Simulation summary

r2SCAN gives a dilute Sn impurity in CoTiSi (space group Pnma) (remark: it replaces Si) an enthalpy of dissolution per solute atom at saturation of 1.16 eV and a volume change of the host lattice of 10.3 Å³ per solute atom. r2SCAN+rVV10 with HSE06 band edges predicts that a Hᵢ center in InZn₂AgTe₄ (space group I4̄2m) has a (+1/−1) defect level above the top of the valence band of 0.86 eV and a (+1/−1) defect level below the bottom of the conduction band of 0.67 eV. r2SCAN on a learned potential's paths gives migration of the boron vacancy in AlB2-type ScB₂ (path: the easiest) an activation energy for migration of 2.21 eV. r2SCAN+rVV10 with HSE06 band edges predicts that a F_S center in MoS₂ (space group P6₃/mmc) (at the chemical potential limit most favorable to the defect) (remark: The perfect crystal gains by a distortion that a defect or a carrier set off in another calculation, so it is probably unstable at 0 K, and these numbers are for the undistorted form) has a defect formation energy E^f for a mid-gap Fermi level of 1.36 eV.